r²SCAN predicts that chalcopyrite copper gallium telluride has a magnetic moment of 0.0 μB per atom.
r²SCAN predicts that Sm3MgC in Pm-3m (remark: 4f moments left out) has a magnetic moment of 0.2 μB per atom.